First-principles data

With r2SCAN, we obtain for Co4Ni5 (I4/mmm) a mean atomic volume of 10.6 Å3/atom.

With r2SCAN, we obtain for tetragonal In4AgAu (P4/mmm) an a of 4.666 Å, a c-axis lattice parameter of 6.569 Å, a density ρ of 8.873 g/cc, an avg. NN distance rNN of 2.852 Å and a shortest interatomic distance d_min of 2.852 Å.

Calculations on Ba2V2Ni2As3P (C2) with PET-OMat-S (machine-learned potential) yield a polycrystalline shear wave velocity of 2.141 km/s and a θD^el of 258.3 K.

With GFN1-xTB (tight binding), we obtain for orthorhombic PbSnGe4Si10 (Amm2) a mean atomic volume of 24.1 Å3/atom.